First-principles data

At the r²SCAN+rVV10 level, (benzene)(1,3-cyclohexadiene)ruthenium adsorbed on a full inhibitor layer of aniline (bound by aniline → C6H6N* + ½ H2; 1.9 per nm²), less one molecule per cell, on clean Ru(0001) surface (1.57 nm² of surface per supercell) shows a minimum C(molecule)–Ru(surface) distance of 2.12 Å, a shortest Ru(molecule)–Ru(surface) distance of 2.26 Å, a z(Ru, precursor) − z(top heavy atom, undisturbed layer) of -0.3 Å and a Bader net charge of the adsorbate of -0.67 e.